Relaxed structures from a DFT study of one impact of a neutral 50 eV Ar atom on bare amorphous Al2O3; incident along the normal, on a line that passes 0.79 Å from O 0.6 Å below the top and 0.88 Å from Al 1.2 Å below the top

They can include metastable forms, forms that only their symmetry keeps from distorting, and reference structures, such as a clean host or a free molecule. Many lattices were held, and may come from another functional. Learned potentials proposed many of the starting structures, and made any amorphous part.

A slab after an impact (72 Al, 12 H and 114 O atoms), relaxed in r2SCAN with the first 60 atoms held:
198
Lattice="10.2898 10.699 0 -10.437 10.699 0 0 0 24.1" pbc="T T F"
H 0.559 4.656 2
H 0.485 15.355 2
H -0.83 11.412 2.199
H 9.533 11.412 2.199
H -4.731 10.403 2.731
H 5.632 10.403 2.731
O 0.467 5.129 2.829
O -0.616 10.666 2.761
O 9.748 10.666 2.761
O 0.393 15.828 2.829
H -1.147 6.821 3.071
H -1.221 17.52 3.071
O -5.282 10.394 3.52
O 5.081 10.394 3.52
H -4.587 14.024 3.611
H 5.776 14.024 3.611
O -1.696 6.339 3.703
H -9.363 10.731 3.696
H 1 10.731 3.696
O -1.77 17.038 3.703
O -0.469 2.857 3.856
O -3.055 9.059 3.923
O 7.309 9.059 3.923
O -0.542 13.556 3.856
O -3.043 11.811 4.008
O 7.321 11.811 4.008
O -5.227 13.43 4.013
O 5.137 13.43 4.013
O 2.407 3.369 4.13
Al -0.915 4.684 4.081
Al 1.776 5.05 4.104
O 2.843 6.349 4.106
Al -1.723 10.293 4.097
Al 8.641 10.293 4.097
O 2.334 14.068 4.13
Al -0.988 15.383 4.081
Al 1.702 15.749 4.104
O 2.77 17.048 4.106
O -8.729 11.228 4.281
O 1.634 11.228 4.281
Al 1.059 2.227 4.485
Al 0.985 12.926 4.485
O -2.481 4.029 4.639
Al -4.743 11.76 4.626
Al 5.621 11.76 4.626
O -2.555 14.728 4.639
O -0.754 8.793 4.656
O -0.828 19.492 4.656
Al -1.891 2.212 4.85
Al -4.665 9.097 4.78
Al 5.698 9.097 4.78
Al -1.964 12.911 4.85
Al -2.292 7.673 4.858
Al -2.366 18.371 4.858
O -6.587 9.044 5.201
O 3.776 9.044 5.201
O 0.419 4.942 5.326
Al -6.573 13.875 5.336
Al 3.79 13.875 5.336
O 0.345 15.641 5.326
O -1.049 11.38 5.433
Al 2.967 18.154 5.366
Al 3.129 7.355 5.501
Al -7.422 10.642 5.515
Al 2.933 10.635 5.482
O -6.414 12.064 5.466
O 3.962 12.056 5.495
O -4.071 7.54 5.605
O 6.352 7.582 5.597
O 9.162 11.413 5.629
O 5.957 10.4 5.99
O -4.41 10.453 5.978
Al -3.549 3.978 6.097
O 5.02 14.988 6.115
O 0.82 2.343 6.236
Al -0.056 8.214 6.16
O 0.748 12.996 6.23
O -5.264 14.809 6.234
Al -3.515 14.856 6.156
Al -0.173 19.04 6.229
O 7.148 12.947 6.272
O 1.484 18.463 6.251
O -1.381 7.057 6.37
O -1.455 17.858 6.402
O 1.588 7.548 6.514
O 2.779 4.065 6.644
O -2.738 13.273 6.551
O 2.681 14.719 6.632
O 4.134 6.604 6.711
Al 1.02 4.064 6.757
O -6.51 6.809 6.772
Al 0.163 11.253 6.754
Al 0.906 14.691 6.777
Al 0.357 0.715 6.985
O 1.974 10.641 6.967
O -8.322 10.784 7.039
Al 8.046 11.724 7.102
Al 5.908 6.837 7.24
Al -4.81 7.172 7.241
O -3.104 16.214 7.171
O -2.752 4.773 7.326
O -0.305 9.513 7.301
O -0.452 20.431 7.278
Al 3.967 15.588 7.628
Al 4.064 4.894 7.702
Al -1.565 5.908 7.711
Al 5.795 9.996 7.702
Al -4.44 10.265 7.727
Al -1.432 16.746 7.799
O 0.042 4.983 7.936
Al 1.977 17.927 7.943
O -0.878 1.607 8.047
O -0.246 15.31 8.009
O -4.162 8.558 8.142
Al -2.251 12.595 8.059
O 7.275 10.742 8.243
O -0.585 12.045 8.203
Al 1.969 7.208 8.289
O 6.251 8.354 8.267
O 0.195 18.128 8.419
O -5.111 5.996 8.527
O -3.128 11.161 8.505
O -5.889 10.702 8.624
O 2.432 16.327 8.614
O 5.283 5.905 8.671
Al 2.602 10.407 8.7
O 4.452 10.614 8.66
O 4.564 14.172 8.72
O 2.596 5.614 8.826
Al -7.685 10.406 8.77
O -5.829 14.153 8.835
O -7.614 8.553 8.883
Al -0.242 19.757 8.943
O 2.785 8.582 9.038
Al -0.186 9.121 9.021
O -2.284 6.744 9.054
O 0.395 7.458 9.184
O 2.332 12.24 9.208
O -9.448 10.356 9.394
O -2.734 13.605 9.44
Al 0.603 12.109 9.542
O -1.742 16.635 9.549
Al -1.271 2.63 9.61
O 0.907 10.362 9.602
O 0.589 2.928 9.652
Al 0.247 4.63 9.682
Al -3.211 8.21 9.692
O 7.332 12.811 9.67
O -1.704 9.22 9.832
O 8.704 9.247 9.831
O -7.837 12.012 9.818
Al 7.065 8.588 9.894
Al 3.457 13.371 9.872
Al 5.929 13.819 9.878
Al -4.392 14.037 9.926
Al -0.471 15.347 9.917
Al 7.948 11.017 9.959
Al 0.843 1.237 10.126
O -1.457 4.353 10.055
Al -6.755 13.316 10.121
Al -2.582 10.674 10.216
O -0.003 13.592 10.227
Al -5.131 6.067 10.302
Al 5.35 6.191 10.37
Al -5.473 10.745 10.429
Al 2.375 16.111 10.378
Al 4.895 10.823 10.463
Al -2.509 5.793 10.632
O -4.019 9.807 10.581
O 6.515 10.155 10.624
O -0.88 1.149 10.656
O -4.059 4.656 10.673
Al 2.72 5.408 10.65
Al -7.504 8.344 10.706
O -5.191 12.525 10.659
O 4.851 12.568 10.654
O 6.656 7.229 10.846
O 0.708 16.314 10.826
O -3.906 7.125 10.866
Al 2.922 8.422 10.905
Al -1.632 13.379 10.941
O 2.913 14.605 10.882
O -4.18 15.47 10.947
O 3.547 17.382 10.854
O 1.016 5.501 10.958
O 3.798 6.775 11.014
Al 0.201 7.081 11.149
O -6.785 9.85 11.058
O 3.253 3.889 11.155
O 3.718 9.892 11.229
Al -2.567 16.528 11.197
O -1.774 11.734 11.256
O 1.16 18.931 11.305
O -1.623 15.002 11.447
O -1.355 6.627 11.626
Al 0.005 17.74 11.574
O 1.422 8.134 11.665
O -1.527 17.554 12.202
